amorphous GaZnO_x (Ga/Zn = 1/5), Zn atom (bonded to 4 O; 3.49 Å from the defect) at interstitial H (charge -1; as a hydroxyl; nearest metals Zn at 2.4 Å, Zn at 2.6 Å, Zn at 2.7 Å, Zn at 2.7 Å and Zn at 2.7 Å) | HSE06 on r2SCAN geometries (remark: such values missed their lab check; a learned potential made the glass; metals trap two of the electrons, and in HSE06 such forms are almost never as stable as charge +1; includes a lasting rearrangement of the glass) | quadrupole coupling C_Q of ⁶⁷Zn 38.0 MHz
cassiterite (stannic oxide), Co atom occupying a Sn lattice site, charge 0, spin 1/2, about D2h symmetry, nucleus: O with 1 Co at 1.92 Å and 2 Sn at 2.11 Å, 1.92 Å from the atom with the most spin, mean of 2 alike | DFT-HSE06 | principal ¹⁷O hyperfine value (smallest in size) 0.08 MHz | principal ¹⁷O hyperfine value (middle in size) 19.5 MHz | principal ¹⁷O hyperfine value (largest in size) -25.8 MHz | core-polarization part of the isotropic ¹⁷O hyperfine coupling 0.35 MHz
SiCl4* → SiCl3* + Cl* on Ru/Si-terminated CsCl-type RuSi(110) with 6.2 Cl/nm² preadsorbed, slab cell with a surface area of 0.97 nm² | harmonic transition-state theory on rev-vdW-DF2 (remark: this method missed its lab check on clean surfaces' barriers; the search may have missed a lower arrangement of the layer; may be too fast, as any rise to the separated fragments isn't counted; DFT didn't follow the whole path) | log10 of the forward rate constant in s⁻¹ (200 °C) -5.2 | log10 of the forward rate constant in s⁻¹ (300 °C) -2.3 | log10 of the forward rate constant in s⁻¹ (400 °C) -0.2 | log10 of the reaction probability per collision from the gas (300 °C, if the layer doesn't block it) -15.5
hydroxylated α-Al2O3(0001), with 15.3 bridging OH per nm², F atom (in a molecule with no bond to the surface; bonded to Cl) of intact adsorbed ClF3, coverage 0.73 per nm² | PBEsol ΔSCF on r2SCAN+rVV10 geometries (remark: not checked against measurements; less sure, as electrons probably drifted into a level that the hole pulls down; a charge-transfer final state, so the main line may lie higher) | core-level F 1s binding-energy shift (relative to F bonded to Cl in gaseous ClF3, 1.61 Å from its heavy neighbour) -5.18 eV
the aqueous cleavage of the Si-Br bond of Si(SiH3)3-Br (a cluster model of silicon after a halogen's etch) by acid hydrolysis with H3O⁺, no further explicit waters, etchant at 1 mol/L, direct path with no adduct | LC-ωPBE-D3(BJ)/SMD//B3LYP-D4 (remark: this method missed its lab check; with so few waters the barrier may be far off) | Gibbs energy barrier at 25 °C (largest rise from the reactants or any minimum reached first) 207.3 kJ/mol | log10 of the Eyring rate per bond in s⁻¹ (25 °C, 1 mol/L of etchant) -23.5
substitutional tantalum on an zirconium site in a-Ni50Zr50, averaged over sites | PBEsol on r2SCAN geometries (remark: not checked against measurements; a learned potential made the glass; only 2 sites gave a value) | substitution energy (against bulk Ta and bulk Zr) 0.44 eV
aqueous equilibrium [Ce(H2O)9]⁴⁺ + C2H4O7P2⁴⁻ ⇌ [Ce(C2H5O7P2)(OH)(H2O)4] + 4 H2O, ligand, in any protonation state: 1-hydroxyethane-1,1-diphosphonate | PBE0-D3(BJ)/SMD//B3LYP-D4 with 12 explicit outer waters (remark: the same calculation in ωB97M-V/SMD missed its lab check; the method's mean absolute error on like measurements is 3.3 log units) | log10 of the binding constant at 25 °C 35.9
monoclinic gallium(III) oxide, Ag atom occupying a Ga lattice site, q = +1, S = 1/2, 6-fold coordinated Ga site with a mean O–Ga distance of 2.00 Å, approximate C1 symmetry | PBEsol on HSE06 geometries | net spin on all the Ag atoms 0.30 electrons | net spin on all the Ga atoms 0.01 electrons | net spin on all the O atoms 0.69 electrons
monoclinic zirconium dioxide in P2_1/c, No. 14, As atom occupying a Zr lattice site, μ_tot(q = +1) = 0 μB, μ_tot(q = 0) = 1 μB | HISS (remark: one charge is never the lowest (negative U)) | mass-weighted displacement ΔQ between the charge states (+1/0) 5.06 amu^½ Å | largest displacement of an atom between the charge states (+1/0) 0.70 Å
OH-terminated α-cristobalite SiO2(101) with 4.9 single Si-OH groups per nm², band of the Si-O stretch of OH bonded to Si (mixed with the bend of OH bonded to Si; motion of the slab's own bonds; 5 modes per cell) at the reacting site before the step O-H* + GaMe3 → O-GaMe2* + CH4, 1.6 nm² per periodic cell | r2SCAN+rVV10 (remark: such values missed their lab check in r2SCAN+rVV10) | harmonic wavenumber of the band's lowest mode 891 cm-1 | harmonic wavenumber of the band's highest mode 957 cm-1
silicon, S-Te pair (S_Si–Te_Si), charge +1, spin 1/2, about Cs symmetry, nucleus: Si with 4 Si at 2.35 to 2.36 Å, 3.85 Å from the atom with the most spin, mean of 2 alike | DFT-HSE06 (remark: probably depends on the cell's size; sensitive to the k-mesh; the isotropic part lacks core polarization) | isotropic ²⁹Si hyperfine coupling a -19.3 MHz | axial ²⁹Si hyperfine coupling b (A∥ = a + 2b) -0.62 MHz
SiFI3 adsorbed on Si-terminated HfSi(210) (axes b < c < a) | optB88-vdW//rev-vdW-DF2 (remark: the same calculation in rev-vdW-DF2 missed its lab check; an adsorbate has partly split; some starts fell apart, so it may be short-lived) | adsorption energy (negative if bound) -2.89 eV | formation energy (against HF(g), SiH4(g), HI(g) and H2(g)) -6.16 eV